{"compound": "Ti3Ni2Au3", "space_group": "P-62m, No. 189", "method": "DFT (r2SCAN)", "reflectance at 450 nm [%]": 53, "reflectance at 550 nm [%]": 56, "reflectance at 633 nm [%]": 56, "reflectance at 650 nm [%]": 55}
{"compound": "BaSrPt8B2", "space_group": "P6/mmm, No. 191", "method": "DFT (r2SCAN)", "reflectance at 450 nm [%]": 48, "reflectance at 550 nm [%]": 54, "reflectance at 633 nm [%]": 56, "reflectance at 650 nm [%]": 56}
{"compound": "Cu3WTe4", "space_group": "P-43m, No. 215", "method": "r2SCAN+rVV10", "reflectance at 450 nm [%]": 33, "reflectance at 550 nm [%]": 46, "reflectance at 633 nm [%]": 44, "reflectance at 650 nm [%]": 44}
{"compound": "BaIrAl2", "space_group": "Cmcm, No. 63", "method": "DFT (r2SCAN)", "reflectance at 450 nm [%]": 41, "reflectance at 550 nm [%]": 45, "reflectance at 633 nm [%]": 50, "reflectance at 650 nm [%]": 53}
{"compound": "SrCrNiAs2", "space_group": "I-4m2, No. 119", "method": "DFT (r2SCAN)", "reflectance at 450 nm [%]": 37, "reflectance at 550 nm [%]": 40, "reflectance at 633 nm [%]": 38, "reflectance at 650 nm [%]": 38}
{"compound": "Sr2Ag4Zn3In", "space_group": "P-4m2", "method": "DFT (r2SCAN)", "reflectance at 450 nm [%]": 74, "reflectance at 550 nm [%]": 81, "reflectance at 633 nm [%]": 82, "reflectance at 650 nm [%]": 82}
{"compound": "CmSiO4", "space_group": "I41/amd", "method": "DFT (r2SCAN)", "reflectance at 450 nm [%]": 4, "reflectance at 550 nm [%]": 9, "reflectance at 633 nm [%]": 17, "reflectance at 650 nm [%]": 20}
{"compound": "Y2Ag4Al3", "space_group": "Fmmm, No. 69", "method": "DFT (r2SCAN)", "reflectance at 450 nm [%]": 56, "reflectance at 550 nm [%]": 57, "reflectance at 633 nm [%]": 56, "reflectance at 650 nm [%]": 56}
{"compound": "La4RhGa12", "space_group": "Im-3m, No. 229", "method": "DFT (r2SCAN)", "reflectance at 450 nm [%]": 63, "reflectance at 550 nm [%]": 67, "reflectance at 633 nm [%]": 64, "reflectance at 650 nm [%]": 63}
{"compound": "SrNi3Pd4O12", "space_group": "Im-3, No. 204", "method": "r2SCAN+U", "reflectance at 450 nm [%]": 41, "reflectance at 550 nm [%]": 35, "reflectance at 633 nm [%]": 39, "reflectance at 650 nm [%]": 39}
{"compound": "Nb2Te", "space_group": "C2/m, No. 12", "method": "DFT (r2SCAN)", "reflectance at 450 nm [%]": 50, "reflectance at 550 nm [%]": 52, "reflectance at 633 nm [%]": 53, "reflectance at 650 nm [%]": 53}
{"compound": "RuPtGa2", "space_group": "P4/mmm", "method": "DFT (r2SCAN)", "reflectance at 450 nm [%]": 45, "reflectance at 550 nm [%]": 51, "reflectance at 633 nm [%]": 50, "reflectance at 650 nm [%]": 50}
{"compound": "BaSrZn2", "space_group": "P4/mmm, No. 123", "method": "DFT (r2SCAN)", "reflectance at 450 nm [%]": 65, "reflectance at 550 nm [%]": 62, "reflectance at 633 nm [%]": 61, "reflectance at 650 nm [%]": 61}
{"compound": "LaCo2Zn", "space_group": "R-3m, No. 166", "method": "DFT (r2SCAN)", "reflectance at 450 nm [%]": 53, "reflectance at 550 nm [%]": 58, "reflectance at 633 nm [%]": 59, "reflectance at 650 nm [%]": 60}
{"compound": "Sc4SnAsTe2", "space_group": "P2/m, No. 10", "method": "DFT (r2SCAN)", "reflectance at 450 nm [%]": 37, "reflectance at 550 nm [%]": 38, "reflectance at 633 nm [%]": 38, "reflectance at 650 nm [%]": 39}
{"compound": "Hf3Au2In3", "space_group": "P-62m, No. 189", "method": "DFT (r2SCAN)", "reflectance at 450 nm [%]": 52, "reflectance at 550 nm [%]": 50, "reflectance at 633 nm [%]": 60, "reflectance at 650 nm [%]": 61}
{"compound": "koutekite (Cu5As2)", "method": "DFT (r2SCAN)", "reflectance at 450 nm [%]": 56, "reflectance at 550 nm [%]": 50, "reflectance at 633 nm [%]": 44, "reflectance at 650 nm [%]": 43}
{"compound": "Ba2Pd5Pt5", "space_group": "Pmmm, No. 47", "method": "DFT (r2SCAN)", "reflectance at 450 nm [%]": 60, "reflectance at 550 nm [%]": 59, "reflectance at 633 nm [%]": 60, "reflectance at 650 nm [%]": 61}
{"compound": "Sr4RhAg2", "space_group": "C2/m", "method": "DFT (r2SCAN)", "reflectance at 450 nm [%]": 51, "reflectance at 550 nm [%]": 54, "reflectance at 633 nm [%]": 58, "reflectance at 650 nm [%]": 59}
{"compound": "Y2Ga9Al", "space_group": "P4/mmm, No. 123", "method": "DFT (r2SCAN)", "reflectance at 450 nm [%]": 79, "reflectance at 550 nm [%]": 79, "reflectance at 633 nm [%]": 79, "reflectance at 650 nm [%]": 79}
{"compound": "Ni2In2Ga", "space_group": "Immm, No. 71", "method": "DFT (r2SCAN)", "reflectance at 450 nm [%]": 47, "reflectance at 550 nm [%]": 50, "reflectance at 633 nm [%]": 53, "reflectance at 650 nm [%]": 54}
{"compound": "HfCuAs2", "space_group": "P4/nmm, No. 129", "method": "DFT (r2SCAN)", "reflectance at 450 nm [%]": 48, "reflectance at 550 nm [%]": 51, "reflectance at 633 nm [%]": 55, "reflectance at 650 nm [%]": 55}
{"compound": "Sc4Mg3In", "space_group": "R-3m, No. 166", "method": "DFT (r2SCAN)", "reflectance at 450 nm [%]": 52, "reflectance at 550 nm [%]": 54, "reflectance at 633 nm [%]": 56, "reflectance at 650 nm [%]": 56}
{"compound": "YSbTe", "space_group": "I4/mmm", "method": "r2SCAN+rVV10", "reflectance at 450 nm [%]": 39, "reflectance at 550 nm [%]": 34, "reflectance at 633 nm [%]": 33, "reflectance at 650 nm [%]": 35}